In2SeS, sheet; DFT (PBE) (remark: doubtful); conduction band minimum below the vacuum level: 4.73 eV
Ti2TaMo3 (space group Cmmm), +1% biaxial strain in the (001) plane; DFT (PBEsol); lattice parameter along the a axis: 3.208 Å; lattice constant b: 4.638 Å; lattice parameter c: 12.81 Å; ρ: 9.835 g/cm3; average nearest-neighbor distance: 2.656 Å; distance from molybdenum to the closest atom in its first coordination shell: 2.628 Å
triclinic CuFeRh2F12 (space group P-1); DFT (PBEsol); maximum atom-resolved spin moment: 3.993 Bohr magnetons
orthorhombic Na2Co2Si2O7 (space group Ama2); PBE+U; lattice parameter along the a axis: 13.82 Å; lattice constant b: 9.446 Å; lattice parameter c: 5.156 Å